Calculated properties

LiUO3Br in Imma | HSE06 | computed minimum vertical gap between the valence and conduction bands 3.00 eV